DFT results

KBaSF (P4/nmm, No. 129); DFT-PBEsol; directionally averaged hole effective mass (harmonic mean) 1.594 mₑ; G_VRH 15.26 GPa; Young's modulus E in the Hill approximation 40.11 GPa; C11 66.88 GPa; C12 14.76 GPa
RbAuC2 (P4/mmm, No. 123), ε_[001] = -4.5%, uniaxial; PET-OMat-S+D3(BJ) (machine-learned potential); volume per atom 25.1 A^3/atom
hexagonal diamond Si (P6_3/mmc, No. 194); DFT-HSE06; calculated direct gap E_g,dir 1.718 eV; vs experiment: Si (phase not stated): smallest direct gap = 3.4 eV (4.2 K, at the Γ point)
Nb2Rh2BiSb (P-4m2); PBEsol+SOC; density of electronic states g(E) within roughly 0.4 eV on either side of the Fermi level 1.152 states/eV per atom; largest local spin magnetic moment μ_spin 0.000 μ_B